Crystal; Case; Functional; Remark; Polarisation reversal barrier [meV per 5-atom cell]
α-In2Se3-type monolayer Al2SeTe2 (Te-Al-Se-Al-Te, bottom to top); uniform polarization reversal at fixed lattice; HSE06 on r²SCAN+rVV10 geometries; "not checked against measurements; not at this method's own saddle"; 116.23
Al2Te3 monolayer (α-In2Se3 prototype); uniform polarization reversal at fixed lattice; r²SCAN+rVV10; not checked against measurements; 141.88